{"compound": "FePS", "space_group": "P21/c", "method": "HSE06 hybrid DFT", "calculated energy gap [eV]": 1.19, "experiment": "band gap 0.25 eV (arsenopyrite type, ceramic, thermal gap, from resistivity above 500 K, resistivity vs temperature)"}